[r2SCAN] tetragonal Zr₂Fe₂Rh₂GaAl (space group P4̄m2): magnetic moment per atom = 0.00 Bohr magnetons per atom